Calculated properties

Compound  Space group  System  Functional  Remark  Result
TiSi2  Cmcm  substitutional vanadium impurity at the Ti site  RPBE on r2SCAN geometries  not checked against measurements  solution energy of V relative to bulk V and bulk Ti 0.85 eV
interstitial Ni in amorphous Al2SiO5  -  charge 0, mean over cells' lowest sites  DD-PBE0 on r2SCAN geometries  not checked against measurements; a learned potential made the glass; an electronic state is unsure  solution energy relative to a free Ni atom -0.69 eV